DFT results

Task: estimate the PBEsol result for orthorhombic LaAgZnAl2 in Imm2.
Answer: mass per unit volume 6.025 g/cm^3, average nearest-neighbour interatomic distance 2.683 Å, a 4.296 Å, b 4.329 Å, lattice constant c 10.85 Å and average La-site bond length (16 nearest neighbors) 3.378 Å

Q: What does HSE06 give for tetragonal Hg3SnSeTe3 in P4/mmm (on the lattice of Pb3SnSeTe3)?
A: The lowest q = 0 optical phonon frequency ν_opt (minus sign if imaginary) is -77.55 cm-1.

Task: estimate the PBEsol result for rhombohedral CsIrS2 in R-3m (remark: doubtful).
Answer: DOS within ~0.2 eV of E_F 0.528 states/eV per atom

Q: What does PET-OMAD-S (machine-learned potential) give for tetragonal Zr6AlSn in P4/mmm (remark: without LO-TO splitting)?
A: The highest Γ-point phonon frequency is 265 cm-1.

Q: What does HSE06 give for orthorhombic ZrPd5 in Cmmm?
A: The volume per atom is 16 Å3/atom.

Task: estimate the PBEsol result for monoclinic Rb2NaRhI4Br2 in C2/m (remark: doubtful).
Answer: conduction-band effective mass 0.84 mₑ

Task: estimate the PET-OMat-S (machine-learned potential) result for tetragonal CaYPd2 in P4/mmm.
Answer: second-order elastic constant C44 21.83 GPa, ν_VRH 0.312, polycrystalline longitudinal sound velocity 3.834 km/s, polycrystalline transverse sound velocity 2.003 km/s and Debye temperature from elastic wave velocities 237.4 K

Task: estimate the PBEsol result for monoclinic Bi8Pd3Rh in C2/m.
Answer: DOS within ~0.4 eV of E_F 0.368 states/eV per atom and Γ-point frequency of the computational cell's topmost phonon branch 117.2 cm-1

Task: estimate the r2SCAN result for YTl2BiSe2S2 in P2/m.
Answer: mean electronic dielectric constant ε_∞ 10.15 and direction-averaged n(0) 3.186

Task: estimate the r2SCAN result for orthorhombic MnPd in Cmmm (remark: not the ground state).
Answer: net magnetic moment μ 2.2 Bohr magnetons per atom

Q: What does MACE-MPA-0 (machine-learned potential) give for tetragonal NiCu6Zn in P4/mmm?
A: The ΔE_f is 0.0 eV/atom.

Q: What does PBEsol give for CaBiPO6 in P312?
A: The conduction-band effective mass is 0.46 mₑ.

Task: estimate the PET-OMat-S (machine-learned potential) result for rhombohedral MgZn4Se3Te2 in R3m (+1% biaxial strain in the (0001) plane) (remark: without LO-TO splitting).
Answer: highest Γ-point phonon frequency 299 cm-1

Task: estimate the r2SCAN result for rhombohedral CoPbF6 in R-3 (remark: without LO-TO splitting).
Answer: highest Γ-point phonon frequency 461 cm-1

Task: estimate the LDA result for Zn3Hg3SeTe5 in Pmm2 (remark: doubtful: it includes the strain energy of another functional's geometry).
Answer: ΔE_f -0.3 eV/atom

Q: What does rigid-ion Morse (force field) give for Ca3SiO5 in P-43m?
A: The polycrystalline longitudinal sound velocity is 6.979 km/s, the polycrystalline transverse sound velocity is 3.397 km/s and the Debye temperature from elastic wave velocities is 471.9 K.

Q: What does r2SCAN give for rhombohedral RaSrBr4 in R-3m?
A: The a is 5.434 Å, the lattice constant c is 26.39 Å, the mass per unit volume is 4.675 g/cm^3, the average nearest-neighbour interatomic distance is 3.237 Å, the shortest Br–X distance (X in the first shell) is 3.162 Å and the longest Br bond length in the first coordination shell is 3.831 Å.

Q: What does HSE06 give for monoclinic YScO4 in Cm (at 9 GPa)?
A: The lowest q = 0 optical phonon frequency ν_opt (minus sign if imaginary) is 175.4 cm-1.

Q: What does PBEsol on HSE06 bands + spin-orbit coupling give for hexagonal KZnP in P6_3/mmc?
A: The one-third of the trace of the electron mobility tensor at 300 K is 375.0 cm² V⁻¹ s⁻¹, the basal-plane electron mobility at 300 K is 433.6 cm² V⁻¹ s⁻¹, the c-axis electron mobility at 300 K is 257.9 cm² V⁻¹ s⁻¹, the Tr(μ_h)/3 at T = 300 K is 59.67 cm² V⁻¹ s⁻¹, the hole mobility perpendicular to the c axis at 300 K is 86.24 cm² V⁻¹ s⁻¹ and the hole mobility along the c axis at 300 K is 6.522 cm² V⁻¹ s⁻¹.

Task: estimate the GW (G₀W₀@r2SCAN) result for monoclinic In2C3N6 in C2/m.
Answer: calculated smallest valence-to-conduction band gap at the same k-point 2.978 eV

Q: What does PBEsol give for CdTi in P-6m2 (on the lattice of MgTi) (remark: doubtful: two programs disagree under PBEsol)?
A: The ħω_p,c is 0.901 eV and the (ρλ)_c is 171.2 10⁻¹⁶ Ω m².

Task: estimate the PET-MAD-S 1.6+D3(BJ) (machine-learned potential) result for BSF in Amm2.
Answer: volume per atom 18 Å3/atom

Task: estimate the SCAN result for tetragonal YTaO4 in I-4m2 (remark: doubtful).
Answer: conduction-band effective mass 0.50 mₑ

Task: estimate the r2SCAN result for tetragonal Rh2Al3 in I4/mmm.
Answer: volume per atom 14 Å3/atom